Within RPBE//r2SCAN+rVV10, the reaction O-H* + InMe3 → O-InMe2* + CH4 (first ligand exchange) on hydroxylated hexagonal-phase La$_2$O$_3$ (0001) (OH coverage = 10.0 nm⁻²) (in-plane supercell area 1.20 nm²) (remark: r2SCAN+rVV10 missed its lab check on barriers; other bonds change too) is found to have an activation energy of the reverse reaction starting from the adsorbed products of 1.49 eV.

The etch step (*O)SiF3 + H2O(g) + H2O(g) → *OH + H2O(g) + SiF3(OH)(g) (H2O breaking the last Si-O back bond, with a second H2O as the proton's relay; once the site has reacted with 2 HF) on low-cristobalite SiO$_2$(101) carrying 4.9 single silanol (≡Si–OH) sites per nm² (A$_{cell}$ = 1.63 nm²) was studied in rev-vdW-DF2//r2SCAN+rVV10 (remark: r2SCAN+rVV10 missed its lab check on barriers; a higher saddle may lie on the way; the saddle covers only a later part of the step; the saddle covers only part of the step), where its reverse barrier height measured from the adsorbed product state equals 0.63 eV.

an N dangling bond (backed by two Si) near the interface of Si4O5N2 on Si(001) (3.7 Å into the amorphous Si4O5N2 from interface 2, total charge +1, reaction: N-H → bare N + H on a nearby anion) was studied in r2SCAN (remark: one path at one site in one model; the products have a lower arrangement; a carrier stays in the bands, so the reacting atoms have another charge; not checked against measurements), where its E$_{TS}$ − E$_{FS}$ equals 0.37 eV and its reaction energy equals 2.59 eV.

a Si DB backed by three Si atoms near the Si(001)/HfSiO$_4$ interface (0.5 Å into the Si from interface 2, the lower (001) face of Si against HfSiO4, total charge +1, reaction: Si-H → bare Si + H in a nearby bond) was studied in HISS (remark: one path at one site in one model; the same calculation in HSE06 missed its lab check), where its E$_{TS}$ − E$_{FS}$ equals 0.66 eV.

Within HISS, an intact Hf–O bond close to the HfO$_2$/Si(001) interface (1.7 Å into the amorphous HfO2 from interface 1, the upper (001) face of Si against HfO2, total charge 0, reaction: among the atoms of Hf-O + H2O, a step that breaks Si-O, Hf-O and O-H and forms Si-O, Si-O and O-H) (remark: one path at one site in one model; a more direct path may be much lower; the climb out of an intermediate well exceeds this barrier; more than one step, with one saddle converged; not checked against measurements) is found to have an E$_{TS}$ − E$_{FS}$ of 0.08 eV.

The etch step (*NH)2(*O)Si(OH) + HF(g) + HF(g) → (*NH)2(*O)SiF + HF(g) + H2O(g) (HF replacing OH, with a second HF as the proton's relay) on amorphous Si2N2O with 1.7 NH2, 3.4 OH and 3.4 NH per nm² (at the Si that starts bonded to O at 1.62, O at 1.66, N at 1.70 and N at 1.73 Å, whose 1.62 Å bond breaks, 1.18 nm² cell) was studied in r2SCAN+rVV10 (remark: this method missed its lab check on barriers; a higher saddle may lie on the way; its edge-sharing tetrahedra may be unusually reactive; one patch of a glass that a learned potential made; one site of one small amorphous model; the saddle covers only a later part of the step; the saddle covers only part of the step; the surface is metastable, as it has a lower form), where its reverse barrier height measured from the adsorbed product state equals 0.94 eV.

Within HISS, a dangling bond of As3≡Ga• type near the In$_{0.5}$Ga$_{0.5}$As(110)/Al$_2$O$_3$ interface (1.2 Å into the In0.5Ga0.5As from interface 1, the upper (110) face of In0.5Ga0.5As against Al2O3, total charge +1, reaction: Ga-H + H in a bond of the channel → bare Ga + H2) (remark: one path at one site in one model; the bonds that change differ from those named; not checked against measurements) is found to have an E$_{TS}$ − E$_{FS}$ of 1.36 eV.

Within RPBE//r2SCAN+rVV10, the etch step F(g) → F (on its neighbour Si), with the surface's Si-Si (the named bond) parted (the first reaction of F• near the Si-Si dimer bond of (*Si)2(*SiCl)SiCl) on Si(100)-(2×1), with one Cl on each dimer atom (1.18 nm² cell) (remark: r2SCAN+rVV10 missed its lab check on barriers; a barrierless path may exist; a lower path may exist; another bond may react more easily; its electronic state is in doubt; semilocal DFT tends to lower or remove radicals' barriers; the etchant has already bound at the start; the saddle covers only part of the step; the saddle may be that of another motion) is found to have an E$_b$,rev of 1.00 eV.

Within r2SCAN+rVV10, a near-interface Ge dangling bond backed by three O, GeO$_2$ on Ge(001) (3.7 Å into the amorphous GeO2 from interface 2, total charge 0, reaction: Ge• + H2O → Ge-OH + H) (remark: one path at one site in one model; the released atom ends up bonded, not free; not checked against measurements) is found to have an E$_{TS}$ − E$_{FS}$ of 1.56 eV.

The etch step *PH2 + *PH → *P + PH3(g) (PH3 forming from PH2 and a neighbouring PH; once the site has reacted with 3 HF) on InP (110) surface, no adsorbates (1.47 nm² slab cell) was studied in rev-vdW-DF2//r2SCAN+rVV10 (remark: not checked against measurements; a higher saddle may lie on the way; the initial surface may have a lower form; the reference surface relaxed to a lower form; the saddle covers only a later part of the step; the saddle covers only part of the step), where its E$_a$,rev (from the adsorbed products) equals 0.35 eV.